Computed values

formula	symmetry	system	method	remark	result
RuWO5	I4mm, #107	-	HSE06	doubtful	formation energy from the elements -1.31 eV per atom
MgZrN2	R-3m, #166	under biaxial strain of +2% in the (0001) plane, other dimensions fixed	HSE06	-	calculated minimum direct band gap 3.199 eV
TaZnAl2	P4/mmm, #123	-	GGA-PBEsol	-	intrinsic resistivity at 300 K 13.2 micro-ohm cm
Ag2AlBS4	I-4, #82	-	r²SCAN	-	wavenumber of the lowest-lying optical phonon at the Brillouin zone centre (negative if imaginary) 37.35 cm⁻¹; directionally averaged lattice thermal conductivity κL at 300 K 1.382 W/(m K); κL (⊥ c, 300 K) 1.417 W/(m K); κL along the c axis at 300 K 1.312 W/(m K); directionally averaged lattice thermal conductivity at 300 K without isotope scattering 1.395 W/(m K)
MgLaCo2P2	P-3m1	-	HSE06	-	density of states within about 0.2 eV of the Fermi energy 0.425 states/eV per atom
Ta2SiP	P4mm	-	GGA-PBEsol	-	calculated electronic band gap 0.00 eV
AuGe	P63/mmc, #194	-	r²SCAN	without LO-TO splitting	ω_max(Γ) 160 cm⁻¹
W2Ru2CN	Pm, #6	-	GGA-PBEsol	-	formation energy from the elements 0.08 eV per atom
CaLaAgCu	F-43m, #216	-	GGA-PBEsol	-	elastic stiffness coefficient c44 25.65 GPa; isotropically averaged Drude plasma energy 4.310 eV; direction-averaged ρλ 13.05 10⁻¹⁶ Ω m²; Poisson's ratio from the Hill-averaged bulk and shear moduli 0.315; longitudinal wave velocity of the polycrystalline aggregate 3.707 km/s; isotropic aggregate VS 1.927 km/s
CuZn3Te4	P-43m	-	HSE06	-	atomic volume 28.0 Å³/atom
Sr2CuGa3	P-6m2, #187	-	GGA-PBEsol	-	phonon-limited basal-plane resistivity at 300 K 34.79 micro-ohm cm; phonon contribution to the c-axis resistivity at 300 K 48.07 micro-ohm cm; λe-ph 0.644; average distance an electron travels between collisions at 300 K 3.583 nm
MgTl2SiSe4	I-42m, #121	biaxial ε∥ = +2%, (001) plane	SCAN	-	calculated minimum direct band gap 0.970 eV